Computed values

formula & case & method & remark & O 1s core-level shift (CLS) from the mean O binding energy in the pristine film [eV] \\
\hline
amorphous InGaZnO4 of low density (5.24 g/cm³) & O atom (neighbours Ga at 1.85 Å (which has 4 O), Zn at 1.98 Å (4 O), Zn at 2.00 Å (4 O), Zn at 2.29 Å (4 O); 2.15 Å from the defect) at an O vacancy (charge +2; the missing O was bonded to 1 Ga and 2 Zn; nearest metals Zn at 1.9 Å, Zn at 2.0 Å, Ga at 2.2 Å, Zn at 3.3 Å and Ga at 3.5 Å) & HSE06 ΔSCF on r2SCAN geometries & not checked against measurements; a learned potential made the glass; without the cell's charged background, about 0.2 eV higher per unit of positive charge & 0.82 \\